Computed values

Crystal	System	Method	Remark	Result
m-HfO2 (-111) slab in vacuum (P21/c, 5 cation layers)	each face with 4 extra O in peroxide form per 44 Å² surface cell	r²SCAN+rVV10	not checked against measurements	mean bond length of peroxide O bound to 2 cations (at the surface) 2.15 Å; mean Bader charge of peroxide O bound to 2 cations (at the surface) -0.65 e; mean bond length of peroxide O bound to 3 cations (at the surface) 2.21 Å; mean Bader charge of peroxide O bound to 3 cations (at the surface) -0.73 e
a free-standing (-111) film of 5 cation layers cut from monoclinic (P21/c) Hf0.5Zr0.5O2	Hf and Zr in alternate planes, with 4 × (O added as a peroxide) on each face per 44 Å² cell	r²SCAN+rVV10	not checked against measurements	mean bond length of peroxide O bound to 2 cations (at the face with the higher vacuum level) 2.15 Å; mean Bader charge of peroxide O bound to 2 cations (at the face with the higher vacuum level) -0.66 e; mean bond length of peroxide O bound to 3 cations (at the face with the higher vacuum level) 2.22 Å; mean Bader charge of peroxide O bound to 3 cations (at the face with the higher vacuum level) -0.74 e